Crystal	Symmetry	System	Functional	Remark	Result
AgBiIn4S8	R3m	holes	HSE06 + SOC	-	300 K Seebeck coefficient when doped to 1e+18 carriers per cubic centimeter 668 μV K⁻¹; 300 K Seebeck coefficient when doped to 1e+19 carriers per cubic centimeter 470 μV K⁻¹; 300 K Seebeck coefficient when doped to 1e+20 carriers per cubic centimeter 271 μV K⁻¹; 300 K Seebeck coefficient when doped to 1e+21 carriers per cubic centimeter 71 μV K⁻¹
Cu2In2SeS3	C2, monoclinic	conduction electrons	HSE06 + SOC	-	300 K Seebeck coefficient when doped to 1e+18 carriers per cubic centimeter -237 μV K⁻¹; 300 K Seebeck coefficient when doped to 1e+19 carriers per cubic centimeter -86 μV K⁻¹; 300 K Seebeck coefficient when doped to 1e+20 carriers per cubic centimeter -25 μV K⁻¹
La2YInO6	P21/c, monoclinic	hole transport	r²SCAN + SOC	-	300 K Seebeck coefficient when doped to 1e+18 carriers per cubic centimeter 625 μV K⁻¹; 300 K Seebeck coefficient when doped to 1e+19 carriers per cubic centimeter 430 μV K⁻¹; 300 K Seebeck coefficient when doped to 1e+20 carriers per cubic centimeter 260 μV K⁻¹; 300 K Seebeck coefficient when doped to 1e+21 carriers per cubic centimeter 129 μV K⁻¹
CuGaI4	I-4, tetragonal	hole transport	r²SCAN + SOC	-	300 K Seebeck coefficient when doped to 1e+18 carriers per cubic centimeter 572 μV K⁻¹; 300 K Seebeck coefficient when doped to 1e+19 carriers per cubic centimeter 376 μV K⁻¹; 300 K Seebeck coefficient when doped to 1e+20 carriers per cubic centimeter 193 μV K⁻¹; 300 K Seebeck coefficient when doped to 1e+21 carriers per cubic centimeter 65 μV K⁻¹
SrBiCuSe3	P21/m	electrons	r²SCAN + SOC	The undoped crystal's own electrons and holes change the coefficient by 10 μV/K or more up to 10¹⁹ per cm³ at 600 K and up to 10²⁰ at 900 K, and the second set's often at heavier doping and lower temperature too. Those values hang on the gap, and on giving electrons and holes the same relaxation time. r2SCAN usually makes a gap too narrow. HSE06 gives these bands a gap of 0.93 eV	300 K Seebeck coefficient when doped to 1e+18 carriers per cubic centimeter -470 μV K⁻¹; 300 K Seebeck coefficient when doped to 1e+19 carriers per cubic centimeter -277 μV K⁻¹; 300 K Seebeck coefficient when doped to 1e+20 carriers per cubic centimeter -94 μV K⁻¹; 300 K Seebeck coefficient when doped to 1e+21 carriers per cubic centimeter -15 μV K⁻¹
iridium tribromide	C2/m, monoclinic	hole transport	r²SCAN + SOC	-	300 K Seebeck coefficient when doped to 1e+18 carriers per cubic centimeter 708 μV K⁻¹; 300 K Seebeck coefficient when doped to 1e+19 carriers per cubic centimeter 510 μV K⁻¹; 300 K Seebeck coefficient when doped to 1e+20 carriers per cubic centimeter 316 μV K⁻¹; 300 K Seebeck coefficient when doped to 1e+21 carriers per cubic centimeter 139 μV K⁻¹
C2H8NNaO6P2	P-1, triclinic	hole transport	r²SCAN + SOC	-	300 K Seebeck coefficient when doped to 1e+18 carriers per cubic centimeter 655 μV K⁻¹; 300 K Seebeck coefficient when doped to 1e+19 carriers per cubic centimeter 456 μV K⁻¹; 300 K Seebeck coefficient when doped to 1e+20 carriers per cubic centimeter 260 μV K⁻¹; 300 K Seebeck coefficient when doped to 1e+21 carriers per cubic centimeter 81 μV K⁻¹
cadmium(II) telluride	-	hole transport	r²SCAN + SOC	The undoped crystal's own electrons and holes change the coefficient by 10 μV/K or more up to 10¹⁸ per cm³ at 900 K, and the second set's often at heavier doping and lower temperature too. Those values hang on the gap, and on giving electrons and holes the same relaxation time. r2SCAN usually makes a gap too narrow. HSE06 gives these bands a gap of 1.28 eV	300 K Seebeck coefficient when doped to 1e+18 carriers per cubic centimeter 468 μV K⁻¹; 300 K Seebeck coefficient when doped to 1e+19 carriers per cubic centimeter 274 μV K⁻¹; 300 K Seebeck coefficient when doped to 1e+20 carriers per cubic centimeter 108 μV K⁻¹; 300 K Seebeck coefficient when doped to 1e+21 carriers per cubic centimeter 32 μV K⁻¹
monoclinic Cu2SiS3	-	hole transport	r²SCAN + SOC	-	300 K Seebeck coefficient when doped to 1e+18 carriers per cubic centimeter 632 μV K⁻¹; 300 K Seebeck coefficient when doped to 1e+19 carriers per cubic centimeter 435 μV K⁻¹; 300 K Seebeck coefficient when doped to 1e+20 carriers per cubic centimeter 247 μV K⁻¹; 300 K Seebeck coefficient when doped to 1e+21 carriers per cubic centimeter 97 μV K⁻¹
La3ONS2	C2/m	holes	HSE06 + SOC	-	300 K Seebeck coefficient when doped to 1e+18 carriers per cubic centimeter 721 μV K⁻¹; 300 K Seebeck coefficient when doped to 1e+19 carriers per cubic centimeter 523 μV K⁻¹; 300 K Seebeck coefficient when doped to 1e+20 carriers per cubic centimeter 326 μV K⁻¹; 300 K Seebeck coefficient when doped to 1e+21 carriers per cubic centimeter 140 μV K⁻¹
ZnInGaSe2S2	P1, triclinic	hole transport	HSE06 + SOC	-	300 K Seebeck coefficient when doped to 1e+18 carriers per cubic centimeter 534 μV K⁻¹; 300 K Seebeck coefficient when doped to 1e+19 carriers per cubic centimeter 341 μV K⁻¹; 300 K Seebeck coefficient when doped to 1e+20 carriers per cubic centimeter 173 μV K⁻¹; 300 K Seebeck coefficient when doped to 1e+21 carriers per cubic centimeter 67 μV K⁻¹
anosovite-type tritantalum pentanitride	-	conduction electrons	r²SCAN + SOC	-	300 K Seebeck coefficient when doped to 1e+18 carriers per cubic centimeter -474 μV K⁻¹; 300 K Seebeck coefficient when doped to 1e+19 carriers per cubic centimeter -280 μV K⁻¹; 300 K Seebeck coefficient when doped to 1e+20 carriers per cubic centimeter -117 μV K⁻¹; 300 K Seebeck coefficient when doped to 1e+21 carriers per cubic centimeter -31 μV K⁻¹
x-calcium orthosilicate	P21/c, monoclinic	conduction electrons	HSE06 + SOC	-	300 K Seebeck coefficient when doped to 1e+18 carriers per cubic centimeter -405 μV K⁻¹; 300 K Seebeck coefficient when doped to 1e+19 carriers per cubic centimeter -213 μV K⁻¹; 300 K Seebeck coefficient when doped to 1e+20 carriers per cubic centimeter -69 μV K⁻¹
tristrontium tungstate	P21/c, monoclinic	conduction electrons	r²SCAN + SOC	-	300 K Seebeck coefficient when doped to 1e+18 carriers per cubic centimeter -533 μV K⁻¹; 300 K Seebeck coefficient when doped to 1e+19 carriers per cubic centimeter -338 μV K⁻¹; 300 K Seebeck coefficient when doped to 1e+20 carriers per cubic centimeter -171 μV K⁻¹; 300 K Seebeck coefficient when doped to 1e+21 carriers per cubic centimeter -77 μV K⁻¹
BaMgPF	P4/nmm, tetragonal	conduction electrons	r²SCAN + SOC	-	300 K Seebeck coefficient when doped to 1e+18 carriers per cubic centimeter -415 μV K⁻¹; 300 K Seebeck coefficient when doped to 1e+19 carriers per cubic centimeter -224 μV K⁻¹; 300 K Seebeck coefficient when doped to 1e+20 carriers per cubic centimeter -78 μV K⁻¹; 300 K Seebeck coefficient when doped to 1e+21 carriers per cubic centimeter -21 μV K⁻¹
arsenious sulfide	C2/m, monoclinic	hole transport	r²SCAN + SOC	The undoped crystal's own electrons and holes change the coefficient by 10 μV/K or more up to 10¹⁹ per cm³ at 900 K, and the second set's often at heavier doping and lower temperature too. Those values hang on the gap, and on giving electrons and holes the same relaxation time. r2SCAN usually makes a gap too narrow. HSE06 gives these bands a gap of 1.42 eV	300 K Seebeck coefficient when doped to 1e+18 carriers per cubic centimeter 596 μV K⁻¹; 300 K Seebeck coefficient when doped to 1e+19 carriers per cubic centimeter 399 μV K⁻¹; 300 K Seebeck coefficient when doped to 1e+20 carriers per cubic centimeter 215 μV K⁻¹; 300 K Seebeck coefficient when doped to 1e+21 carriers per cubic centimeter 72 μV K⁻¹
NiSi3P4	I-42m, tetragonal	conduction electrons	HSE06 + SOC	-	300 K Seebeck coefficient when doped to 1e+18 carriers per cubic centimeter -558 μV K⁻¹; 300 K Seebeck coefficient when doped to 1e+19 carriers per cubic centimeter -361 μV K⁻¹; 300 K Seebeck coefficient when doped to 1e+20 carriers per cubic centimeter -173 μV K⁻¹; 300 K Seebeck coefficient when doped to 1e+21 carriers per cubic centimeter -46 μV K⁻¹
calcium hexafluoroplatinate(IV)	R-3, rhombohedral	conduction electrons	HSE06 + SOC	The electrons are so heavy that they may hop rather than move in bands, which the calculation assumes	300 K Seebeck coefficient when doped to 1e+18 carriers per cubic centimeter -803 μV K⁻¹; 300 K Seebeck coefficient when doped to 1e+19 carriers per cubic centimeter -604 μV K⁻¹; 300 K Seebeck coefficient when doped to 1e+20 carriers per cubic centimeter -407 μV K⁻¹; 300 K Seebeck coefficient when doped to 1e+21 carriers per cubic centimeter -214 μV K⁻¹
GdFeO3-type barium zirconium trisulfide	-	conduction electrons	r²SCAN + SOC	-	300 K Seebeck coefficient when doped to 1e+18 carriers per cubic centimeter -489 μV K⁻¹; 300 K Seebeck coefficient when doped to 1e+19 carriers per cubic centimeter -308 μV K⁻¹; 300 K Seebeck coefficient when doped to 1e+20 carriers per cubic centimeter -167 μV K⁻¹; 300 K Seebeck coefficient when doped to 1e+21 carriers per cubic centimeter -44 μV K⁻¹
Ag2ZnSiS4	Pmn21, orthorhombic	conduction electrons	r²SCAN + SOC	-	300 K Seebeck coefficient when doped to 1e+18 carriers per cubic centimeter -307 μV K⁻¹; 300 K Seebeck coefficient when doped to 1e+19 carriers per cubic centimeter -131 μV K⁻¹; 300 K Seebeck coefficient when doped to 1e+20 carriers per cubic centimeter -35 μV K⁻¹
AgH3C5O3S	P-1, triclinic	hole transport	r²SCAN + SOC	-	300 K Seebeck coefficient when doped to 1e+18 carriers per cubic centimeter 659 μV K⁻¹; 300 K Seebeck coefficient when doped to 1e+19 carriers per cubic centimeter 461 μV K⁻¹; 300 K Seebeck coefficient when doped to 1e+20 carriers per cubic centimeter 268 μV K⁻¹; 300 K Seebeck coefficient when doped to 1e+21 carriers per cubic centimeter 104 μV K⁻¹
Cs2NaYCl6	Fm-3m	holes	r²SCAN + SOC	-	300 K Seebeck coefficient when doped to 1e+18 carriers per cubic centimeter 736 μV K⁻¹; 300 K Seebeck coefficient when doped to 1e+19 carriers per cubic centimeter 538 μV K⁻¹; 300 K Seebeck coefficient when doped to 1e+20 carriers per cubic centimeter 341 μV K⁻¹; 300 K Seebeck coefficient when doped to 1e+21 carriers per cubic centimeter 149 μV K⁻¹
scheelite-type silver pertechnetate	-	hole transport	HSE06 + SOC	-	300 K Seebeck coefficient when doped to 1e+18 carriers per cubic centimeter 771 μV K⁻¹; 300 K Seebeck coefficient when doped to 1e+19 carriers per cubic centimeter 572 μV K⁻¹; 300 K Seebeck coefficient when doped to 1e+20 carriers per cubic centimeter 375 μV K⁻¹; 300 K Seebeck coefficient when doped to 1e+21 carriers per cubic centimeter 181 μV K⁻¹
hexagonal barium metatitanate	-	conduction electrons	r²SCAN + SOC	-	300 K Seebeck coefficient when doped to 1e+18 carriers per cubic centimeter -454 μV K⁻¹; 300 K Seebeck coefficient when doped to 1e+19 carriers per cubic centimeter -260 μV K⁻¹; 300 K Seebeck coefficient when doped to 1e+20 carriers per cubic centimeter -99 μV K⁻¹; 300 K Seebeck coefficient when doped to 1e+21 carriers per cubic centimeter -74 μV K⁻¹
Cu2ZnGeTe4	I-42m, tetragonal	hole transport	HSE06 + SOC	-	300 K Seebeck coefficient when doped to 1e+18 carriers per cubic centimeter 380 μV K⁻¹; 300 K Seebeck coefficient when doped to 1e+19 carriers per cubic centimeter 212 μV K⁻¹; 300 K Seebeck coefficient when doped to 1e+20 carriers per cubic centimeter 80 μV K⁻¹; 300 K Seebeck coefficient when doped to 1e+21 carriers per cubic centimeter 27 μV K⁻¹
ordered Mg0.5Cd0.5Te	P-4m2, tetragonal	hole transport	r²SCAN + SOC	-	300 K Seebeck coefficient when doped to 1e+18 carriers per cubic centimeter 509 μV K⁻¹; 300 K Seebeck coefficient when doped to 1e+19 carriers per cubic centimeter 315 μV K⁻¹; 300 K Seebeck coefficient when doped to 1e+20 carriers per cubic centimeter 141 μV K⁻¹; 300 K Seebeck coefficient when doped to 1e+21 carriers per cubic centimeter 42 μV K⁻¹
Ba2TiSi2O8	P4bm, tetragonal	conduction electrons	r²SCAN + SOC	-	300 K Seebeck coefficient when doped to 1e+18 carriers per cubic centimeter -696 μV K⁻¹; 300 K Seebeck coefficient when doped to 1e+19 carriers per cubic centimeter -498 μV K⁻¹; 300 K Seebeck coefficient when doped to 1e+20 carriers per cubic centimeter -300 μV K⁻¹; 300 K Seebeck coefficient when doped to 1e+21 carriers per cubic centimeter -104 μV K⁻¹
HfIr3B4	P63/m, hexagonal	conduction electrons	r²SCAN + SOC	The undoped crystal's own electrons and holes change the coefficient by 10 μV/K or more up to 10²¹ per cm³ at 300 K, up to 10²¹ at 600 K and up to 10²¹ at 900 K, and the second set's often at heavier doping and lower temperature too. Those values, of which some even have their sign reversed, hang on the overlap, and on giving electrons and holes the same relaxation time. r2SCAN can close a real gap. HSE06 gives these bands no gap	300 K Seebeck coefficient when doped to 1e+18 carriers per cubic centimeter 0 μV K⁻¹; 300 K Seebeck coefficient when doped to 1e+19 carriers per cubic centimeter 0 μV K⁻¹; 300 K Seebeck coefficient when doped to 1e+20 carriers per cubic centimeter 1 μV K⁻¹; 300 K Seebeck coefficient when doped to 1e+21 carriers per cubic centimeter 9 μV K⁻¹
tetragonal lanthanum orthovanadate	I41/amd, tetragonal	hole transport	HSE06 + SOC	-	300 K Seebeck coefficient when doped to 1e+18 carriers per cubic centimeter 747 μV K⁻¹; 300 K Seebeck coefficient when doped to 1e+19 carriers per cubic centimeter 549 μV K⁻¹; 300 K Seebeck coefficient when doped to 1e+20 carriers per cubic centimeter 352 μV K⁻¹; 300 K Seebeck coefficient when doped to 1e+21 carriers per cubic centimeter 162 μV K⁻¹
Ba2H3Br	P-3m1, trigonal	hole transport	r²SCAN + SOC	-	300 K Seebeck coefficient when doped to 1e+18 carriers per cubic centimeter 490 μV K⁻¹; 300 K Seebeck coefficient when doped to 1e+19 carriers per cubic centimeter 293 μV K⁻¹; 300 K Seebeck coefficient when doped to 1e+20 carriers per cubic centimeter 108 μV K⁻¹; 300 K Seebeck coefficient when doped to 1e+21 carriers per cubic centimeter 13 μV K⁻¹
β-lithium metatitanate	C2/c, monoclinic	hole transport	r²SCAN + SOC	-	300 K Seebeck coefficient when doped to 1e+18 carriers per cubic centimeter 709 μV K⁻¹; 300 K Seebeck coefficient when doped to 1e+19 carriers per cubic centimeter 511 μV K⁻¹; 300 K Seebeck coefficient when doped to 1e+20 carriers per cubic centimeter 314 μV K⁻¹; 300 K Seebeck coefficient when doped to 1e+21 carriers per cubic centimeter 132 μV K⁻¹
CsBePO4	Pnma	holes	r²SCAN + SOC	-	300 K Seebeck coefficient when doped to 1e+18 carriers per cubic centimeter 654 μV K⁻¹; 300 K Seebeck coefficient when doped to 1e+19 carriers per cubic centimeter 455 μV K⁻¹; 300 K Seebeck coefficient when doped to 1e+20 carriers per cubic centimeter 257 μV K⁻¹; 300 K Seebeck coefficient when doped to 1e+21 carriers per cubic centimeter 73 μV K⁻¹